[PBE0-D3(BJ)//ωB97X-D3(BJ)] gaseous NbI2, name: niobium diiodide (remark: the doublet is spin-contaminated, so the true gap may differ much): electronic energy difference E(doublet) − E(quartet) = 0.59 eV
[r2SCAN-D4//ωB97X-D3(BJ)] gaseous CoI⁺, quartet, cation of: cobalt monoiodide (remark: the doublet is spin-contaminated, so the true gap may differ much; an electronic state is unsure): electronic energy difference E(doublet) − E(quartet) = 0.59 eV
[r2SCAN-D4//ωB97X-D3(BJ)] gaseous Ta(OEt)⁺, quartet, cation of: ethoxotantalum (remark: the doublet is spin-contaminated, so the true gap may differ much; a ground state's spin is unsure): electronic energy difference E(doublet) − E(quartet) = 0.15 eV
[B2GP-PLYP-D3(BJ)//ωB97X-D3(BJ)] gaseous Ru(NMe2)2⁻, quartet, anion of: bis(dimethylamido)ruthenium (remark: a ground state's spin is unsure): electronic energy difference E(doublet) − E(quartet) = -0.06 eV
[r2SCAN-D4//ωB97X-D3(BJ)] gaseous Co(O2CH)2, name: bis(formato)cobalt: electronic energy difference E(doublet) − E(quartet) = 0.26 eV
[B2GP-PLYP-D3(BJ)//ωB97X-D3(BJ)] gaseous W(PF3)2⁺, quartet, cation of: bis(trifluorophosphine)tungsten (remark: the doublet is spin-contaminated, so the true gap may differ much; a ground state's spin is unsure): electronic energy difference E(doublet) − E(quartet) = 0.54 eV
[r2SCAN-D4//ωB97X-D3(BJ)] gaseous Mo(OH)2⁺, quartet, cation of: dihydroxomolybdenum (remark: the doublet is spin-contaminated, so the true gap may differ much): electronic energy difference E(doublet) − E(quartet) = 0.58 eV
[r2SCAN-D4//ωB97X-D3(BJ)] gaseous Rh(MeCp)⁻, quartet, anion of: (methylcyclopentadienyl)rhodium (remark: the doublet is spin-contaminated, so the true gap may differ much): electronic energy difference E(doublet) − E(quartet) = 0.42 eV